DFT results

Si dangling bond (backed by three C) with N in place of the Si near the interface of SiO2 on the polar faces of 4H-SiC (model 2), interface 1 (SiO2 on the silicon face, (0001), of 4H-SiC), 0.8 Å into the 4H-SiC
functional: DFT-r2SCAN
remark: one site in one model; shallow levels aren't counted
stable charge state at the VBM of 4H-SiC: 1 e
equilibrium defect charge with E_F aligned to the bottom of the conduction band of 4H-SiC: 0.00 e